Relaxed structures from a DFT study of the gas-phase protolysis Ga(C2H5)F2 + HF → GaF3 + C2H6

They can include metastable forms and fragments. Learned potentials proposed many of the starting structures.

The reactants' complex (2 C, 3 F, 1 Ga and 6 H atoms, singlet), relaxed in ωB97X-D3(BJ):
12
pbc="F F F"
Ga -0.854 0.696 0.764
C -0.012 0.547 -0.976
H 0.686 1.394 -1.079
H -0.794 0.701 -1.738
C 0.7 -0.796 -1.175
H 0.003 -1.643 -1.078
H 1.161 -0.857 -2.174
H 1.5 -0.944 -0.433
F -1.445 -0.788 1.639
F -1.565 2.098 1.534
F 0.657 0.126 2.285
H -0.034 -0.535 2.429
